At the DFT-r2SCAN level, Sc5ZrIn4 (P4/mmm) shows a cell volume per atom of 22.6 Å3/atom.
At the r2SCAN+rVV10 level, MgV2O2F6 (C2) shows a calculated maximum gap around the Fermi energy of 1.927 eV and a calculated energy separation between the highest filled and lowest empty states of 0.972 eV.
At the DFT-HSE06 level, a neutral silver-on-scandium antisite defect (Ag_Sc) in Sc2AgGa (P4/mmm) (32 atoms per supercell) shows a mean density of states in a window of roughly ±0.4 eV centred on EF of 0.492 states/eV per atom.
According to DFT-HSE06, the anticotunnite magnesium silicide (010) surface (film thickness 8.3 Å) (remark: doubtful) has a calculated band gap of 0.31 eV. Experiment gives bulk Mg2Si (antifluorite, Fm-3m) a band gap of 0.78 eV.
At the DFT-r2SCAN level, the TaPt8 (110) surface (I4/mmm) (film thickness 11.8 Å) shows a surface energy σ of 1.86 J/m2.
According to PBEsol+D3(BJ), the LaUAs2 (110) surface (P4/mmm) (film thickness 11.8 Å) has a mean density of states in a window of roughly ±0.2 eV centred on EF of 2.010 states/eV per atom, a spin polarisation of the electronic states near the Fermi level of 82.83 % and a maximum atom-resolved spin moment of 2.183 Bohr magnetons.
At the PET-MAD-S 1.6 (machine-learned potential) level, a neutral vacant tin site (Va_Sn) (3-fold site) in PbCdSn2S4 (Pm) (relative to the pure elements, supercell of 32 atoms) (remark: doubtful: it includes the strain energy of another functional's geometry) shows a formation energy E_f of 0.73 eV.
According to mBEEF, calcium at the lanthanum position (Ca_La) in zircon-type lanthanum vanadate (1/6 substitution) has a total spin magnetic moment of the cell of 1 Bohr magnetons and a maximum atom-resolved spin moment of 0.065 Bohr magnetons.